Simulation summary

At the r²SCAN+rVV10 level, rubidium mercury chloride (Rb2Hg3Cl8) in #12 shows a shortest Hg–Cl bond length of 2.34 Å and a shortest Rb–Cl bond length of 3.26 Å.

According to r²SCAN, ZrRhIr intermetallic in #194 has a plasma energy ħω_p of 4.34 eV, a square root of the mean-square Fermi velocity of 4.32 ×10⁵ m/s, an electrical resistivity times electron MFP of 12.9 ×10⁻¹⁶ Ω m², a min. plasma freq. of 3.73 eV, a largest principal value of ω_p of 5.36 eV and a best-axis ρλ of 8.77 ×10⁻¹⁶ Ω m².

According to r²SCAN, TiCoNiIr intermetallic in #47 has a C11 of 308 GPa, a C12 of 186 GPa, a C13 of 159 GPa, a C22 of 358 GPa, a C23 of 175 GPa and a C33 of 330 GPa.

At the r²SCAN level, CaAg4Zn intermetallic in #51 shows a mean Bader basin volume V_Bader of Ca of 14.5 Å3, a mean Bader basin volume V_Bader of Ag of 22.2 Å3 and a mean Bader basin volume V_Bader of Zn of 14.5 Å3.

According to r²SCAN, CrMnRu2 intermetallic in #38 has a d(log moment)/d(log volume) of 1.63 and a bulk modulus (K) of 181 GPa.

At the r²SCAN level, Sr4AgZn3 intermetallic in #25 shows a formation energy from the elements of -0.22 eV atom⁻¹.

According to r²SCAN, strontium gallium silicide (SrGa2Si2) in #139 has an avg. Im ε_inter for λ from 800 to 2500 nm of 14.

At the HSE06 level, sodium titanium vanadium selenide (Na3Ti2VSe6) in #12 shows a calculated smallest direct band-gap energy E_g,dir of 0.96 eV.

At the r²SCAN level, La2Cu5Zn12 intermetallic in #166 shows an imaginary part of the interband dielectric function at 0.5 eV of 150, an imaginary part of the interband dielectric function at 0.75 eV of 82, an imaginary part of the interband dielectric function at 1 eV of 53, an imaginary part of the interband dielectric function at 1.25 eV of 31, an imaginary part of the interband dielectric function at 1.5 eV of 22 and an imaginary part of the interband dielectric function at 2 eV of 17.

According to r²SCAN, yttrium nickel silicide (YNi5Si2) in #71 has a plasma energy ħω_p of 3.33 eV, a square root of the mean-square Fermi velocity of 3.39 ×10⁵ m/s, an electrical resistivity times electron MFP of 16.7 ×10⁻¹⁶ Ω m², a min. plasma freq. of 2.95 eV, a largest principal value of ω_p of 3.68 eV and a best-axis ρλ of 13.8 ×10⁻¹⁶ Ω m².

At the HSE06 level, NiMnO(BO3) in #7 shows a calculated smallest direct band-gap energy E_g,dir of 2.35 eV.

At the r²SCAN level, Y3Cu4Zn2 intermetallic in #38 shows an abs. cross section per particle volume (small sphere in water, 400–700 nm) of 22 μm²/μm³ and an abs. cross section per particle volume (small sphere in water, 700–1350 nm) of 6.0 μm²/μm³.